compound, space group, system, theory, remark, result
orthorhombic CsRbLi4Sb2, Pmm2, "neutral point defect V_Sb (site 2 of 2), 32-atom supercell", DFT (LDA), doubtful, total spin magnetic moment of the cell 0.260 μB; maximum local spin moment 0.018 μB
cubic Fe2CoAl, F-43m, "point defect Ga_Al, on 1 of 8 sublattice sites", DFT (PBEsol), -, density of states within about 0.4 eV of the Fermi energy 0.831 states/eV per atom; total spin magnetic moment of the cell 38.99 μB; maximum local spin moment 2.529 μB
monoclinic GaB3N2P2, Cm, "neutral point defect Ga_P (next to 3 B), 32-atom supercell", HSEsol, -, density of states within about 0.4 eV of the Fermi energy 0.037 states/eV per atom
monoclinic Ba2GeBi2, C2/m, "(010) surface plane, d_slab = 4.6 Å", DFT (r2SCAN), -, WF 3.01 eV
rhombohedral Sc4Pd2CuIn, R-3m, "(10-10) surface plane, d_slab = 4.1 Å", HSE12, -, density of states within about 0.2 eV of the Fermi energy 0.605 states/eV per atom
monoclinic MgZrTa2O8, P2, "neutral point defect V_O (site 4 of 4), supercell size: 24 atoms, reference: pure elements", DFT (PBEsol), -, E_form 6.03 eV
triclinic ordered InAs0.75Sb0.25, P1, -, hybrid DFT (HSE06), -, calculated maximum gap around the Fermi energy 0.252 eV; calculated highest occupied to lowest unoccupied eigenvalue gap 0.252 eV
monoclinic ScPdNiSi3, C2/m, -, hybrid DFT (HSE06), -, density of states within about 0.4 eV of the Fermi energy 0.298 states/eV per atom
cubic potassium hexafluoronickelate (K2NiF6), Fm-3m, "(110) surface plane, d_slab = 5.7 Å", HISS, -, IP 11.05 eV
Sn2Si6C7Ge, Cm, "As substituting for C (site 2 of 7), 1 in 14", rev-vdW-DF2, -, density of states within about 0.4 eV of the Fermi energy 0.108 states/eV per atom
FrCrSe2, -, "slab cut parallel to the (11-20) plane, thickness: approx. 8 Å, indexing: ordered cell, substitution: Cs for outermost Fr", HISS, -, calculated VBM–CBM gap 1.46 eV
Rh4Pt5, I4/mmm, -, r2SCAN+D3(BJ)-ATM, -, volume per atom 14.5 Å³ per atom
Cd5ZnS6, R3, "I substituting for S (site 4 of 4), 1 in 12", optB86b-vdW, -, calculated maximum gap around the Fermi energy 1.007 eV; calculated highest occupied to lowest unoccupied eigenvalue gap 0.000 eV
trigonal Mg3RhCu2, P-3m1, "neutral point defect Mg_Cu, supercell size: 36 atoms, reference: pure elements", DFT (PBEsol), -, E_form 0.30 eV
tetragonal Ta3Ge2, P4/mbm, -, r2SCAN+SOC, -, density of states within about 0.2 eV of the Fermi energy 0.501 states/eV per atom
cubic CsRbNbI6, F-43m, -, DFT (PBEsol), -, density of states within about 0.4 eV of the Fermi energy 0.715 states/eV per atom